Calculated properties

[DFT-LDA] MoB₄ in R3̄m: density = 5.79 g/cm³, energy above competing phases = 43 meV/atom, states at Fermi level = 0.16 per eV per atom; vs measured: MoB4 (P63/mmc): density 6.176 g/cm³
[r2SCAN meta-GGA] CsCuCl2 in I4/mcm: density = 3.35 g/cm³, energy above competing phases = 19 meV/atom, cohesive energy = 3.24 eV/atom
[r2SCAN meta-GGA] Ni3Ge2 in P63/m: density = 8.49 g/cm³, energy above competing phases = 29 meV/atom, cohesive energy = 4.58 eV/atom, states at Fermi level = 0.61 per eV per atom
[r2SCAN meta-GGA] Ni₁₆Be₈Si₈H in I4mm, non-spin-polarized: density = 6.49 g/cm³, cohesive energy = 4.84 eV/atom, states at Fermi level = 0.359 per eV per atom
[r2SCAN meta-GGA] BaLaAlTiO₆ in P4₂/mmc: density = 6.29 g/cm³, energy above competing phases = 30 meV/atom, cohesive energy = 6.60 eV/atom
[r²SCAN+rVV10] BaGeF₆ in R3̄: density = 5.08 g/cm³, energy above competing phases = -129 meV/atom, cohesive energy = 4.88 eV/atom; vs measured: BaGeF6 (R-3m): density 4.56 g/cm³
[r²SCAN+rVV10] CsTi₉B₁₂Sb₆ in P3̄1m: density = 5.40 g/cm³, energy above competing phases = 85 meV/atom, cohesive energy = 5.73 eV/atom, states at Fermi level = 0.40 per eV per atom
[r2SCAN meta-GGA] Ag2ZnGeS4 in Pc: density = 4.65 g/cm³, energy above competing phases = -14 meV/atom, cohesive energy = 3.35 eV/atom; vs measured: Ag2ZnGeS4 (tetragonal): density 4.6799 g/cm³ (calculated from X-ray lattice parameters)